First-principles data

crystal	symmetry	method	result
PbLaAuSeTe2	Cmcm	MACE-MPA-0 (machine-learned potential)	volume 30.3 Å³/atom
Sc3Al4Ge2	P-62m, hexagonal	LAK	formation energy -0.50 eV/atom